Simulation summary

Task: estimate the r2SCAN+rVV10 result for Zr₂SiAsTe₂ (space group P4̄m2, No. 115).
Answer: calculated band-gap energy 0.0 eV

Q: What does r²SCAN give for TaSi₄GeC₄ (space group Cm, No. 8)?
A: The calculated band-gap energy is 0.0 eV.